{"compound": "the reaction CH2CH* → CH2* + CH* on tetragonal MoSi2(110)", "method": "non-spin-polarized r2SCAN+rVV10//rev-vdW-DF2", "remark": "the same calculation in rev-vdW-DF2 missed its lab check; these minima needn't be the lowest", "activation barrier of the forward step, referenced to the local minimum just before the saddle point [eV]": 0.703, "E_a,rev from the local minimum directly following the TS [eV]": 1.449}
{"compound": "the reaction Co(acac)* → Co* + acac* on CoSi2(110)", "system": "acac: acetylacetonate", "method": "non-spin-polarized r2SCAN+rVV10//rev-vdW-DF2", "remark": "the same calculation in rev-vdW-DF2 missed its lab check; these minima needn't be the lowest", "activation barrier of the forward step, referenced to the local minimum just before the saddle point [eV]": 0.310, "E_a,rev from the local minimum directly following the TS [eV]": 0.054}
{"compound": "reaction Ti(N(CH3)2)2(NH2)Cl* → Ti(N(CH3)2)2(NH2)* + Cl* on TiN(100)", "method": "non-spin-polarized r2SCAN+rVV10//rev-vdW-DF2 in VASP", "remark": "the same calculation in rev-vdW-DF2 missed its lab check; these minima needn't be the lowest", "activation barrier of the forward step, referenced to the local minimum just before the saddle point [eV]": 0.606, "E_a,rev from the local minimum directly following the TS [eV]": 0.210}